Q: What does DFT-PBEsol give for a (001)-oriented surface of germanium (H-terminated 21.3 Å slab)?
A: The E_surf with the bulk solid and H2 molecules as reference states is 0.607 J m-2.

Task: estimate the DFT (LDA) result for the (100) surface of SiGe (Iba2) (6.8 Å film, hydrogen-capped) (remark: doubtful: it includes the strain energy of another functional's geometry).
Answer: E_surf with the bulk solid and H2 molecules as reference states 0.138 J m-2

Task: estimate the DFT-PBEsol result for the (111) surface of diamond cubic Si (Fd-3m) (12.6 Å film, hydrogen-capped).
Answer: E_surf with the bulk solid and H2 molecules as reference states 0.135 J m-2